Simulation summary

Ta on the Ti site in titanium monosulfide [P6_3/mmc, No. 194] (1 in 18) was studied in PBEsol+DMFT, where its largest lasting moment of a d shell in the paramagnet equals 0.205 μB and its largest instantaneous moment of a d shell equals 1.623 μB.
Within PBEsol+DMFT, Si on the Fe site (next to 8 Fe) in D03 Fe3Ga (8.33% Si) is found to have a largest lasting moment of a d shell in the paramagnet of 2.282 μB and a largest instantaneous moment of a d shell of 2.580 μB.
Within PBEsol+DMFT, Al2GaMn [P4_2/mnm, No. 136] is found to have a largest lasting moment of a d shell in the paramagnet of 0.746 μB, a largest instantaneous moment of a d shell of 1.994 μB and a mass enhancement of the quasiparticles of 1.760.
Within PBEsol+DMFT, Mo on the Si site in B20 iron monosilicide (1 in 16) is found to have a largest lasting moment of a d shell in the paramagnet of 0.904 μB and a largest instantaneous moment of a d shell of 1.910 μB.
Within PBEsol+DMFT, vanadium on the Ta site in Br5ClCs2Ta [I4mm, No. 107] (1 in 4) is found to have a largest lasting moment of a d shell in the paramagnet of 3.077 μB and a largest instantaneous moment of a d shell of 3.216 μB.
Within PBEsol+DMFT, Zn on the Ni site in CoNi2Sn4 [R-3m, No. 166] (1 in 8) is found to have a largest lasting moment of a d shell in the paramagnet of 0.213 μB and a largest instantaneous moment of a d shell of 1.382 μB.
Within PBEsol+DMFT, TaNbCN [P3m1] is found to have a largest lasting moment of a d shell in the paramagnet of 0.115 μB and a largest instantaneous moment of a d shell of 1.631 μB.
The (11-20) surface of V4SnC2Se [P-6m2] (4.6 Å film) was studied in PBEsol+DMFT, where its largest lasting moment of a d shell in the paramagnet equals 0.303 μB, its largest instantaneous moment of a d shell equals 1.813 μB and its mass enhancement of the quasiparticles equals 1.256.
Within PBEsol+DMFT, the (001) surface of Co2Ni [I4_1/amd, No. 141] (10.3 Å film) is found to have a largest lasting moment of a d shell in the paramagnet of 1.669 μB and a largest instantaneous moment of a d shell of 1.892 μB.
Within PBEsol+DMFT, the (110) surface of AlMgNbRu [F-43m, No. 216] (4.4 Å film) is found to have a largest lasting moment of a d shell in the paramagnet of 0.461 μB, a largest instantaneous moment of a d shell of 1.833 μB and a mass enhancement of the quasiparticles of 1.282.
Nb2MnRu3 [P4/mmm] was studied in PBEsol+DMFT, where its largest lasting moment of a d shell in the paramagnet equals 3.766 μB and its largest instantaneous moment of a d shell equals 3.897 μB.
Mo on the Nb site in barium dysprosium niobate [Fm-3m, No. 225] (1 in 4) was studied in PBEsol+DMFT, where its largest lasting moment of a d shell in the paramagnet equals 0.838 μB and its largest instantaneous moment of a d shell equals 1.608 μB.